* a Si vacancy with added 4 H near the interface of HfSiO4 on Si(001), 3.1 Å into the Si from interface 1, the upper (001) face of Si against HfSiO4: HISS (remark: one site in one model; includes a wider rearrangement of the stack; the defect moves or rebonds away from this site; not checked against measurements) passivation energy E_pass vs. molecular H2 (EF = Ev + Eg/2 of Si, exothermic if negative) -1.84 eV
* P on Si's site with added H near the interface of Si2N2O on Si(001), 3.5 Å into the Si from interface 1: DFT-r2SCAN (remark: one site in one model; includes a wider rearrangement of the stack; an unsure charge correction; not checked against measurements) passivation energy E_pass vs. molecular H2 (EF = Ev + Eg/2 of Si, exothermic if negative) -0.66 eV
* V_O + 2 H near the a-SiO2/a-InGaZnO4 interface, z = 6.3 Å into amorphous InGaZnO4, with z = 0 at interface 2: HISS (remark: one site in one model; an unsure charge correction; a lower structure may be missing; the passivant doesn't stay bonded at the defect; includes a wider rearrangement of the stack; its depth differs with its charge; not checked against measurements) ΔE_pass relative to H2 molecules, EF at mid-gap of a-InGaZnO4 (negative = exothermic) -3.72 eV
* Si on N's site with added H near the interface of Si3N4 on the polar faces of GaN, 3.9 Å inside GaN from interface 1, Si3N4/GaN on the (0001) Ga face: HISS (remark: one site in one model; includes a wider rearrangement of the stack; its depth differs with its charge; not checked against measurements) E_pass (vs. H2 molecules, EF at GaN midgap, exothermic if negative) 0.65 eV
* an O vacancy with added H near the interface of Al2O3 on GaN(0001), 1.1 Å into the amorphous Al2O3 from interface 1, the Ga face, (0001), of GaN against Al2O3: DFT-r2SCAN (remark: one site in one model; includes a wider rearrangement of the stack; a lower structure may be missing; not checked against measurements) E_pass (vs. H2 molecules, EF at GaN midgap, exothermic if negative) -0.57 eV
* B on Si's site with added H near the interface of Si3N4 on Si(001), 3.8 Å into the Si from interface 1: DFT-r2SCAN (remark: one site in one model; not checked against measurements) passivation energy E_pass vs. molecular H2 (EF = Ev + Eg/2 of Si, exothermic if negative) 0.04 eV
* Si dangling bond (backed by two Si and one Ge) with added H near the interface of nitrided SiO2 on Si0.75Ge0.25(110) strained to Si, at a depth of 1.0 Å in the Si0.75Ge0.25 from interface 2: DFT-r2SCAN (remark: one site in one model; a lower structure may be missing; the same calculation in HSE06 missed its lab check) E_pass (vs. H2 molecules, EF at Si0.75Ge0.25 midgap, exothermic if negative) -1.10 eV
* Pt_Si associated with H near the HfO2/SiO2/Si0.75Ge0.25(001) interface, Si0.75Ge0.25 strained to Si, Si0.75Ge0.25 side, 3.1 Å from interface 1, i.e. the upper (001) face of Si0.75Ge0.25 meeting SiO2: DFT-r2SCAN (remark: one site in one model; not checked against measurements) E_pass (vs. H2 molecules, EF at Si0.75Ge0.25 midgap, exothermic if negative) -0.15 eV